compound & symmetry & case & method & remark & result \\
\hline
κ-Co3AlC & Pm-3m & - & r²SCAN & - & largest atomic moment 0.99 μB; magnetisation 0.65 T; size of the spin polarisation at Fermi level 5 %; lead of parallel spins over the best other order 19 meV per magnetic atom \\
arsenic(III) iodide & No. 148 & germanium replacing arsenic (Ge_{As}) & the study of a defect (r2SCAN+rVV10, against HSE06's band edges, with one trapped carrier's self-interaction removed) & - & defect's formation energy in mid-gap, under the growth that favours it 0.04 eV \\
Pd5Hg2Ge & No. 123 & - & PBEsol & - & formation energy -0.3 eV per atom \\
LaRuGe3 & No. 223 & (110) face & r²SCAN & perhaps lowered by a distortion & surface energy 1.1 J/m² \\
Sr3Ti14N21 & No. 143 & hydrogen in an interstitial position (H_{i}) & r²SCAN & - & binding energy of one added H atom 1.77 eV; volume that one added H atom takes up -0.4 Å³; change of the cell's net moment with one H atom added 0.00 μB \\
dinickel boride & No. 140 & (211) face, slab: large & r²SCAN & - & adsorption energy of COOH by r2SCAN -1.31 eV; adsorption energy of HCOO by r2SCAN -1.71 eV; adsorption energy of COOH less that of HCOO by r2SCAN 0.41 eV \\
Tl2HfO3 & No. 62 & - & r²SCAN & - & volume 18 Å³ per atom \\
Zr2Ge2SiTe & Cmcm & - & r2SCAN+rVV10 & - & density 6.65 g/cm³; energy above competing phases 2 meV/atom; cohesive energy 5.36 eV/atom; states at Fermi level 0.24 per eV per atom \\